tetragonal lithium thallium oxide (Li5TlO4) (P4_2/nmc) by r²SCAN → shear modulus 48.3 GPa, Young's modulus 122 GPa, Poisson ratio 0.26, density 4.91 g/cm³, hydrostatic bulk modulus 84.8 GPa, universal anisotropy index 0.08
rhombohedral zinc scandium gallium oxide (ZnScGaO4) (R3m) by r²SCAN → shear modulus 69.0 GPa, Young's modulus 184 GPa, Poisson ratio 0.33, density 5.14 g/cm³, hydrostatic bulk modulus 185 GPa, universal anisotropy index 0.09
orthorhombic Sc2Ag intermetallic (Pnma) by r²SCAN → shear modulus 28.6 GPa, Young's modulus 76.2 GPa, Poisson ratio 0.33, density 5.04 g/cm³, hydrostatic bulk modulus 73.9 GPa, universal anisotropy index 0.94
tetragonal SrYAg intermetallic (I4mm) by r²SCAN → shear modulus 19.2 GPa, Young's modulus 48.8 GPa, Poisson ratio 0.27, density 4.92 g/cm³, hydrostatic bulk modulus 35.1 GPa, universal anisotropy index 0.04
MgPdIn (I4mm) by r²SCAN → shear modulus 37.3 GPa, Young's modulus 98.3 GPa, Poisson ratio 0.32, density 7.54 g/cm³, hydrostatic bulk modulus 88.8 GPa, universal anisotropy index 2.0
tetragonal KNaNdTaO5 (P4/nmm) by r²SCAN → shear modulus 41.0 GPa, Young's modulus 106 GPa, Poisson ratio 0.29, density 5.71 g/cm³, hydrostatic bulk modulus 81.8 GPa, universal anisotropy index 0.70
hexagonal Ti3C2S (P6_3/mmc) by r²SCAN → shear modulus 156 GPa, Young's modulus 374 GPa, Poisson ratio 0.20, density 4.73 g/cm³, hydrostatic bulk modulus 208 GPa, universal anisotropy index 0.02
tetragonal scandium zirconium bismuth antimonide (Sc2Zr2BiSb) (I4mm) by r²SCAN → shear modulus 38.2 GPa, Young's modulus 99.2 GPa, Poisson ratio 0.30, density 7.05 g/cm³, hydrostatic bulk modulus 81.8 GPa, universal anisotropy index 0.59
wolframite-type MnMoO4 by r2SCAN+U → shear modulus 39.9 GPa, Young's modulus 109 GPa, Poisson ratio 0.36, density 5.20 g/cm³, hydrostatic bulk modulus 127 GPa, universal anisotropy index 4.2 [experiment: MnMoO4 (monoclinic, C2/m): density = 4.05 g/cm³ (298 K)]
monoclinic platinum aluminum antimonide (Pt8Al2Sb) (C2/m) by r²SCAN → shear modulus 42.4 GPa, Young's modulus 118 GPa, Poisson ratio 0.39, density 16.7 g/cm³, hydrostatic bulk modulus 172 GPa, universal anisotropy index 2.7
tetragonal holmium cobalt boride (HoCo4B4) (P4_2/nmc) by r²SCAN → shear modulus 118 GPa, Young's modulus 303 GPa, Poisson ratio 0.29, density 8.60 g/cm³, hydrostatic bulk modulus 239 GPa, universal anisotropy index 0.79
orthorhombic cesium beryllium chloride (Cs2BeCl4) (Pnma) by r2SCAN+rVV10 → shear modulus 9.7 GPa, Young's modulus 24.7 GPa, Poisson ratio 0.27, density 3.31 g/cm³, hydrostatic bulk modulus 18.0 GPa, universal anisotropy index 0.04
rhombohedral manganese nickel phosphide (Mn2Ni3P) (R-3m) by r²SCAN → shear modulus 102 GPa, Young's modulus 256 GPa, Poisson ratio 0.25, density 7.47 g/cm³, hydrostatic bulk modulus 168 GPa, universal anisotropy index 0.11
monoclinic Sb2Se (C2/m) by r2SCAN+rVV10 → shear modulus 22.1 GPa, Young's modulus 56.3 GPa, Poisson ratio 0.27, density 6.23 g/cm³, hydrostatic bulk modulus 40.8 GPa, universal anisotropy index 2.6
monoclinic barium strontium calcium selenide (Ba2SrCaSe4) (P2/m) by r2SCAN+rVV10 → shear modulus 27.2 GPa, Young's modulus 67.8 GPa, Poisson ratio 0.25, density 4.67 g/cm³, hydrostatic bulk modulus 44.7 GPa, universal anisotropy index 0.80
orthorhombic CaNi6In6 intermetallic (Immm) by r²SCAN → shear modulus 52.4 GPa, Young's modulus 136 GPa, Poisson ratio 0.30, density 8.42 g/cm³, hydrostatic bulk modulus 113 GPa, universal anisotropy index 0.31
hexagonal Cu3SeS (P6_3mc) by r²SCAN → shear modulus 16.6 GPa, Young's modulus 46.7 GPa, Poisson ratio 0.41, density 5.93 g/cm³, hydrostatic bulk modulus 84.3 GPa, universal anisotropy index 0.23
wurtzite-stannite Cu2CdGeS4 by r²SCAN → shear modulus 29.6 GPa, Young's modulus 78.6 GPa, Poisson ratio 0.33, density 4.62 g/cm³, hydrostatic bulk modulus 76.1 GPa, universal anisotropy index 0.25 [experiment: density = 4.6 g/cm³ (orthorhombic, calculated from X-ray cell)]
tetragonal ZrPd6Au intermetallic (P4/mmm) by r²SCAN → shear modulus 58.5 GPa, Young's modulus 158 GPa, Poisson ratio 0.35, density 12.2 g/cm³, hydrostatic bulk modulus 179 GPa, universal anisotropy index 1.3
monoclinic strontium calcium magnesium selenide (Sr2CaMgSe4) (P2/m) by r2SCAN+rVV10 → shear modulus 32.6 GPa, Young's modulus 81.1 GPa, Poisson ratio 0.24, density 4.33 g/cm³, hydrostatic bulk modulus 52.5 GPa, universal anisotropy index 0.22
monoclinic La2Ir2In intermetallic (C2/c) by r²SCAN → shear modulus 20.9 GPa, Young's modulus 58.4 GPa, Poisson ratio 0.40, density 10.8 g/cm³, hydrostatic bulk modulus 93.1 GPa, universal anisotropy index 0.47
orthorhombic Ag5Al7 intermetallic (Pmm2) by r²SCAN → shear modulus 30.1 GPa, Young's modulus 82.1 GPa, Poisson ratio 0.36, density 6.15 g/cm³, hydrostatic bulk modulus 100 GPa, universal anisotropy index 0.64
Pt3Bi4 (C2/m) by r²SCAN → shear modulus 28.0 GPa, Young's modulus 75.4 GPa, Poisson ratio 0.35, density 13.5 g/cm³, hydrostatic bulk modulus 80.9 GPa, universal anisotropy index 0.46
hexagonal scandium ruthenium phosphide (ScRu6P4) (P-6m2) by r²SCAN → shear modulus 110 GPa, Young's modulus 289 GPa, Poisson ratio 0.31, density 8.58 g/cm³, hydrostatic bulk modulus 255 GPa, universal anisotropy index 0.11